{"compound": "LaIr3Si2", "space_group": "P6/mmm", "method": "DFT-PBEsol", "DOS within ~0.2 eV of E_F [states/eV per atom]": 0.317}
{"compound": "B2 ScRu", "space_group": "Pm-3m", "system": "uniaxially strained by +1.5% along [110]", "method": "AM05+SOC", "DOS within ~0.2 eV of E_F [states/eV per atom]": 0.930, "Fermi-surface average of v_F [10⁵ m/s]": 5.063}
{"compound": "SrCaRu2O6", "space_group": "P4/mmm", "system": "at 8 GPa", "method": "DFT-r2SCAN", "remark": "doubtful", "DOS within ~0.2 eV of E_F [states/eV per atom]": 0.201, "maximum atom-resolved spin moment [Bohr magnetons]": 1.065}
{"compound": "Li2NiCuO4", "space_group": "I-4m2", "method": "WC", "DOS within ~0.2 eV of E_F [states/eV per atom]": 0.330}
{"compound": "Cd3B2Ge3C2", "space_group": "P-6m2", "system": "3 GPa", "method": "DFT-r2SCAN", "DOS within ~0.2 eV of E_F [states/eV per atom]": 0.311}
{"compound": "Ca2CrO4", "space_group": "I4/mmm", "system": "+3% (001) biaxial strain", "method": "DFT-PBEsol", "DOS within ~0.2 eV of E_F [states/eV per atom]": 0.490, "electron spin polarization in an energy window around E_F [%]": 98.34, "maximum atom-resolved spin moment [Bohr magnetons]": 1.744}
{"compound": "Cr3Pb", "space_group": "Pm-3n", "system": "lattice parameters set to Cr3Ga values", "method": "LAK", "DOS within ~0.2 eV of E_F [states/eV per atom]": 0.831, "maximum atom-resolved spin moment [Bohr magnetons]": 0.000}
{"compound": "Ag3Au", "space_group": "P4/mmm", "method": "DFT-PBEsol", "DOS within ~0.2 eV of E_F [states/eV per atom]": 0.249}
{"compound": "RuCoPtSi6", "space_group": "Imm2", "method": "DFT (LDA)", "DOS within ~0.2 eV of E_F [states/eV per atom]": 0.370}
{"compound": "LiAuCuGa", "space_group": "F-43m", "method": "vdW-DF-C09", "DOS within ~0.2 eV of E_F [states/eV per atom]": 0.258, "Fermi-surface average of v_F [10⁵ m/s]": 11.80}
{"compound": "B11 ZrAg", "space_group": "P4/nmm", "method": "r²SCAN+SOC", "DOS within ~0.2 eV of E_F [states/eV per atom]": 0.539, "Fermi-surface average of v_F [10⁵ m/s]": 5.053}
{"compound": "ordered ReS1.5Se0.5", "system": "isolated sheet", "method": "DFT-PBE", "DOS within ~0.2 eV of E_F [states/eV per atom]": 0.287}
{"compound": "CuZn4O5", "space_group": "I-4m2", "method": "AM05", "DOS within ~0.2 eV of E_F [states/eV per atom]": 0.466, "maximum atom-resolved spin moment [Bohr magnetons]": 0.000}
{"compound": "CdSnPAs", "space_group": "R3m", "method": "DFT-PBE", "DOS within ~0.2 eV of E_F [states/eV per atom]": 0.228, "Fermi-surface average of v_F [10⁵ m/s]": 3.609}
{"compound": "Al4AsPTe3", "space_group": "P-6m2", "method": "PBE+D3(BJ)", "DOS within ~0.2 eV of E_F [states/eV per atom]": 0.296}
{"compound": "AgCu2Co2", "space_group": "R3m", "method": "vdW-DF-cx", "DOS within ~0.2 eV of E_F [states/eV per atom]": 1.001, "electron spin polarization in an energy window around E_F [%]": -67.75, "maximum atom-resolved spin moment [Bohr magnetons]": 1.633}